Computed values

| Compound | Symmetry | Case | Functional | Result |
|---|---|---|---|---|
| beta-yttrium disilicate | - | under biaxial strain of -0.75% in the (100) plane | M05-2X | calculated minimum vertical band gap 9.542 eV |
| Rb3Al2GaBi3H3 | R3 | +3% uniaxial strain along [1-100], other dimensions held | hybrid DFT (HSE06) | calculated minimum vertical band gap 0.645 eV; strain-induced change in total energy 4.724 meV/atom; σ (uniaxial, tension positive) 1.730 GPa |